Computed values

RPBE predicts that the N–vacancy complex (Nᵢ–V_Re) in Al₆Re in Cmcm (remark: not checked against measurements) has a formation energy relative to the most stable N site in the extreme Al-rich limit, where a native defect has zero formation energy of 0.00 eV, a formation energy relative to the most stable N site in the extreme Re-rich limit, where a native defect has zero formation energy of 2.38 eV and a relative formation energy of N (most stable site = 0) at chemical potentials midway between the two limits of 1.11 eV. CCSD(T)//ωB97X-D3(BJ) predicts that the gas-phase dissociative electron attachment e⁻ + PMe2Ph → PMePh⁻ + CH3 (remark: not checked against measurements) has a 0 K thermochemical limit for the reaction of 1.66 eV. r2SCAN gives an In atom (bonded to 6 O; 2.69 Å from the defect) at an O vacancy with one H 4.1 Å away (charge +1; as H on metal; the missing O was bonded to 4 In; the metals nearest to the vacant site are In at 2.2 Å, In at 2.3 Å, In at 2.5 Å, In at 2.7 Å and Zn at 2.9 Å) in amorphous In-Zn oxide (In:Zn = 5:1) (remark: not checked against measurements; a learned potential made the glass; without the cell's charged background, about 0.2 eV higher per unit of positive charge; with the core hole its sign may differ) an initial-state In 1s core-level shift (CLS) from the mean In binding energy in the defect-free film of 0.38 eV and an initial-state indium 1s core-electron binding energy minus that of the same atom without the defect of -0.20 eV. r2SCAN predicts that a Ga atom (neighbours O at 1.86, 1.87, 1.90 and 1.91 Å; nearest metal Ga at 2.87 Å; 2.28 Å from the defect) at an O vacancy (charge +2; the missing O was bonded to 2 Ga and 1 Zn; nearest metals Ga at 2.0 Å, Ga at 2.3 Å, Zn at 2.5 Å, Ga at 3.1 Å and Ga at 3.4 Å) in a-Ga-Zn-O (cation ratio Ga:Zn = 2:1) (remark: not checked against measurements; a learned potential made the glass; includes a lasting rearrangement of the glass; without the cell's charged background, about 0.2 eV higher per unit of positive charge; with the core hole its sign may differ) has an initial-state Ga 1s core-level shift (CLS) from the mean Ga binding energy in the defect-free film of 0.91 eV and an initial-state gallium 1s core-electron binding energy minus that of the same atom without the defect of 0.71 eV. HSE06 predicts that vanadium (V, which isn't a vacancy) on Ga's site in zinc-blende GaAs in F-43m (in its lowest form at each charge) has a thermodynamic transition level ε(0/-1) relative to the valence band maximum at a hydrostatic volumetric strain of -1.5% of 1.222 eV, an E_v-referenced 0/-1 charge-state transition energy at -2% biaxial strain in the (001) plane, most favourable orientation of 1.123 eV, an ε(0/-1) − E_VBM for the lowest-energy orientation under [110] uniaxial stress at -1% strain of 1.139 eV and an ε(0/-1) − E_VBM for the lowest-energy orientation under [110] uniaxial stress at +1% strain of 1.134 eV. r2SCAN gives Si substituting for C close to the interface between SiO₂ and 4H-SiC(112̄0) (2.0 Å into the 4H-SiC from interface 1, at a site bonded to 4 Si) (remark: one site in one model; one charge is only metastable; includes a wider rearrangement of the stack; the same calculation in HSE06 missed its lab check) a (0/-1) charge transition level above the VBM of 4H-SiC of 2.72 eV and a (-1/-2) charge transition level above the VBM of 4H-SiC of 3.04 eV. HSE06 predicts that the F–H complex (F_O–Hᵢ) in C-type Y₂O₃ (charge -1, spin 1/2, about C1 symmetry, nucleus: O with 4 Y at 2.22 to 2.28 Å, 4.02 Å from the atom with the most spin) has a p-orbital spin population in the atom's PAW sphere of 0.014 electrons. r2SCAN gives an O vacancy with added H near the interface of SiO2 on Si(001) (0.5 Å into the amorphous SiO2 from interface 1) (remark: one site in one model; not checked against measurements) a reaction energy ΔE for passivation with a reservoir of H₂ molecules (Fermi level in the middle of the silicon band gap, negative when exothermic) of 0.76 eV.